DFT results

| formula | symmetry | system | method | remark | result |
|---|---|---|---|---|---|
| reaction [Sn(OH)4(H2O)2] + C3H4O4 ⇌ [Sn(C3H2O4)(OH)2(H2O)2] + 2 H2O in aqueous solution | - | ligand, in any protonation state: malonate | ωB97M-V/C-PCM//B3LYP-D4 with no outer waters | not checked against measurements, and ωB97M-V/SMD's mean absolute error on binding constants is 8.1 log units | log10 of the equilibrium constant at 25 °C 4.8 |
| free pair of neutral carbon and neon atoms | - | lowest-energy electronic solution found, head-on encounter, energy as ECM | scalar-relativistic LDA | not checked against measurements | distance of closest approach (at 1000 eV) 0.2433 Å; distance of closest approach (at 3000 eV) 0.133 Å |
| adsorbed RuH(PF3)3 on Al-terminated RuAl(100) | - | - | rev-vdW-DF2 | - | shortest bond from adsorbate Ru to surface Al 2.84 Å; shortest bond from adsorbate P to surface Al 2.94 Å; shortest bond from adsorbate H to surface Al 1.83 Å; longest Ru-P bond length within the adsorbate 2.23 Å; F-P bond length within the adsorbate 1.59 Å; Ru-H bond length within the adsorbate 1.71 Å |
| α-trisilicon tetranitride | - | sodium dopant on a silicon site (NaSi), Wyckoff position 6c, coordinated by 4 N at an average distance of 1.74 Å | r2SCAN with HSE06 band edges | - | zero phonon line (hole capture at charge -2) 3.11 eV; relaxation energy (hole capture at charge -2) 2.00 eV; mean phonon energy (hole capture at charge -2) 25 meV; lower bound on the Huang Rhys factor (hole capture at charge -2) 79.9; classical barrier to nonradiative capture (hole capture at charge -2) 0.15 eV; emission width at 300 K (hole capture at charge -2) 0.79 eV |
| gaseous Cr(CO)4 | - | name: tetracarbonylchromium | ωB97M-V//ωB97X-D3(BJ) | a ground state's spin is unsure | change in the cation's energy on relaxing from the neutral's geometry -1.38 eV |
| Ta2N | P-31m | interstitial Sn | DFT-r2SCAN | not checked against measurements | solution energy (against bulk Sn) 9.05 eV |
| the gas-phase protolysis Ir(C2H4)2Cp + N2H4 → Ir(NH2NH)(C2H4)2 + CpH | - | - | PW6B95-D3(BJ)//ωB97X-D3(BJ) | the same calculation in ωB97M-V missed its lab check on activation energies | activation enthalpy at 298 K (from separated reactants, singlet path) 143.6 kJ/mol |
| 5-layer stack of MoS2 in AbA CaC BcB CbC BcB stacking | - | atomic planes listed from the bottom, A/B/C for anions and a/b/c for cations | HSE06 on r2SCAN+rVV10 geometries | not checked against measurements | conduction band minimum relative to the vacuum above (at K) -4.219 eV; share of the conduction band minimum on layer 1 from the bottom 0.00 %; share of the conduction band minimum on layer 2 from the bottom 0.00 %; share of the conduction band minimum on layer 3 from the bottom 50 %; share of the conduction band minimum on layer 4 from the bottom 50 %; share of the conduction band minimum on layer 5 from the bottom 0.00 % |